{"compound": "Bi2 Se1 Te2", "system": "2D form, 2L, parallel, top-layer Te over bottom-layer Bi", "method": "MS2", "remark": "doubtful", "electron affinity [eV]": 5.2}
{"compound": "Ba1 O3 Ta1", "space_group": "Pm-3m, No. 221", "method": "r2SCAN meta-GGA", "remark": "doubtful", "density of states within about 0.4 eV of the Fermi level [states/eV per atom]": 0.230}
{"compound": "Ge2 Si2 Ta1 Zr1", "space_group": "C2, No. 5", "system": "1/1 superlattice", "method": "RPBE", "remark": "doubtful: it includes the strain energy of another functional's geometry", "energy of formation [eV/atom]": -0.4}
{"compound": "Pd1 Ti2 Zn1", "space_group": "P4/mmm, No. 123", "method": "DFT-LDA", "density of states within about 0.4 eV of the Fermi level [states/eV per atom]": 1.108}
{"compound": "4H-ZnS", "method": "DFT (PBEsol)", "calculated band gap [eV]": 2.1, "experimental value": "band gap = 3.85 eV (4H)"}
{"compound": "Al1 Au2 O4 Pb1", "space_group": "P-3m1, No. 164", "system": "1/1 superlattice", "method": "DFT (PBE)", "energy of formation [eV/atom]": -1.0}
{"compound": "As2 Bi1 Ga3", "space_group": "I-4m2, No. 119", "method": "WC", "calculated band gap [eV]": 0.0}
{"compound": "O4 Sc1 Ta1", "space_group": "Cmmm, No. 65", "method": "MACE-MPA-0 (machine-learned potential)", "elastic Debye temperature [K]": 533.2}
{"compound": "S2 Ta1", "system": "2D form, two monolayers in the same orientation, sulfur above sulfur", "method": "rev-vdW-DF2", "work function [eV]": 6.2}
{"compound": "Hf1 Si4 Ti2 Zr1", "space_group": "Pm, No. 6", "system": "1/1 superlattice", "method": "r2SCAN meta-GGA", "mean distance from Zr to its 7 nearest neighbours [Å]": 2.724, "mean distance from Hf to its 7 nearest neighbours [Å]": 2.713}
{"compound": "Al1 Ga1 N4 Sc2", "space_group": "P2/m, No. 10", "system": "2/2 superlattice", "method": "SevenNet-0 (machine-learned potential)", "shear modulus (Hill average) [GPa]": 122.6, "Young's modulus (Hill average) [GPa]": 312.2}
{"compound": "As1 Br1 V1", "system": "2D form, untwisted bilayer, As facing a hollow of the other layer", "method": "DFT-LDA", "remark": "doubtful", "work function [eV]": 4.4}
{"compound": "Sb2Se3", "system": "sheet, two layers, parallel, Se over a deeper Se", "method": "optB88-vdW", "calculated smallest direct gap [eV]": 0.399}
{"compound": "Cd2 S1 Se2 Te1 Zn2", "space_group": "P3m1, No. 156", "system": "1/1 superlattice", "method": "DFT (PBE)", "mean electron mass [m_e]": 0.09}
{"compound": "Cu1 Ni1 Pt1", "space_group": "P3m1, No. 156", "method": "DFT (PBEsol)", "energy of formation [eV/atom]": 0.0}
{"compound": "Ca1 H2", "space_group": "Fm-3m, No. 225", "method": "PET-OMat-S+D3(BJ) (machine-learned potential)", "energy of formation [eV/atom]": -0.6, "experimental value": "Ca1 H2 (Pnma): formation enthalpy = -186.2 kJ/mol (298 K)"}